Simulation summary

* U<sub>2</sub>SiGeO<sub>8</sub> (space group I-4, No. 82), substitutional N on the O site (N<sub>O</sub>) (next to 1 Ge), 12.5% N doping: PBEsol+SOC (remark: doubtful: the moment doesn't fit the electron count, so bands are partly filled on this k-mesh) net magnetic moment of the simulation cell (spin only) 2.39 μB, maximum site-projected spin moment 1.256 μB, largest single-atom μ<sub>orb</sub> (magnitude) 1.724 μB
* ordered In<sub>0.75</sub>Ga<sub>0.25</sub>Se (space group P-6m2, No. 187), substitutional Sb on the Se site (Sb<sub>Se</sub>) (site 1 of 4), 1/24 substitution: r²SCAN+D4 (remark: doubtful) net magnetic moment of the simulation cell (spin only) 0.125 μB, maximum site-projected spin moment 0.034 μB
* BeCN<sub>2</sub> (space group I-42d, No. 122), substitutional B on the Be site (B<sub>Be</sub>), 1/12 substitution: r2SCAN net magnetic moment of the simulation cell (spin only) 1 μB, maximum site-projected spin moment 0.075 μB
* Ca<sub>5</sub>MgS<sub>6</sub> (space group C2/m, No. 12), neutral Ca-site vacancy (V<sub>Ca</sub>) (site 1 of 3), supercell of 36 atoms: PBEsol (remark: doubtful: the moment doesn't fit the electron count, so bands are partly filled on this k-mesh) net magnetic moment of the simulation cell (spin only) 0.688 μB, maximum site-projected spin moment 0.094 μB
* In<sub>3</sub>GaAl<sub>2</sub>P<sub>6</sub> (space group Cm, No. 8), neutral Al-site vacancy (V<sub>Al</sub>) (site 1 of 2), supercell of 36 atoms: PBEsol (remark: doubtful) net magnetic moment of the simulation cell (spin only) 0.193 μB, maximum site-projected spin moment 0.022 μB
* paratellurite (TeO<sub>2</sub>), substitutional Mo on the Te site (Mo<sub>Te</sub>), 25% Mo doping: PBEsol+SOC net magnetic moment of the simulation cell (spin only) 1.99 μB, maximum site-projected spin moment 1.509 μB, largest single-atom μ<sub>orb</sub> (magnitude) 0.069 μB
* CsGaBiH (space group P3m1, No. 156), neutral H interstitial (H<sub>i</sub>), supercell of 36 atoms: PBEsol (remark: doubtful) net magnetic moment of the simulation cell (spin only) 0.250 μB, maximum site-projected spin moment 0.045 μB
* Rb<sub>2</sub>Ag<sub>4</sub>S<sub>3</sub> (space group C2/m, No. 12), substitutional Pb on the Ag site (Pb<sub>Ag</sub>) (8-fold site), 12.5% Pb doping: TASK (remark: doubtful) net magnetic moment of the simulation cell (spin only) 0.195 μB, maximum site-projected spin moment 0.048 μB
* CsFeMo2O8 (space group P-3m1), neutral O vacancy (3-fold site), 36-atom cell: PBEsol (remark: not the ground state) net magnetic moment of the simulation cell (spin only) 13 μB, maximum site-projected spin moment 3.581 μB
* Sc3In3TiSe8 (space group R-3m), Cd substituting for In, 1 in 6: r2SCAN net magnetic moment of the simulation cell (spin only) 1.031 μB, maximum site-projected spin moment 0.435 μB
* Ba<sub>2</sub>FeNbO<sub>6</sub> (space group Fm-3m, No. 225), neutral Nb-site vacancy (V<sub>Nb</sub>), supercell of 40 atoms: PBEsol+SOC (remark: not the ground state; doubtful: the moment doesn't fit the electron count, so bands are partly filled on this k-mesh) net magnetic moment of the simulation cell (spin only) 14.31 μB, maximum site-projected spin moment 3.237 μB, largest single-atom μ<sub>orb</sub> (magnitude) 0.026 μB
* ZrS<sub>2</sub>, substitutional vanadium on the Zr site in a sheet, 25% V doping: PBEsol net magnetic moment of the simulation cell (spin only) 1 μB, maximum site-projected spin moment 0.906 μB
* NaO<sub>2</sub>Cl (space group C2/c, No. 15), substitutional Se on the Cl site (Se<sub>Cl</sub>), 1/6 substitution: r2SCAN net magnetic moment of the simulation cell (spin only) 1 μB, maximum site-projected spin moment 0.173 μB
* Ga<sub>3</sub>P<sub>2</sub>As (space group P6<sub>3</sub>mc, No. 186), neutral As-site vacancy (V<sub>As</sub>), supercell of 36 atoms: PBEsol (remark: doubtful) net magnetic moment of the simulation cell (spin only) 0.500 μB, maximum site-projected spin moment 0.052 μB
* alpha-P3N5 (space group C2/c), Si substituting for N (site 3 of 3), 1 in 30: LDA net magnetic moment of the simulation cell (spin only) 1 μB, maximum site-projected spin moment 0.242 μB
* ordered Mg<sub>0.75</sub>Zn<sub>0.25</sub>O (space group C2/m, No. 12), neutral Zn-site vacancy (V<sub>Zn</sub>), supercell of 32 atoms: SCAN+rVV10 net magnetic moment of the simulation cell (spin only) 2 μB, maximum site-projected spin moment 0.272 μB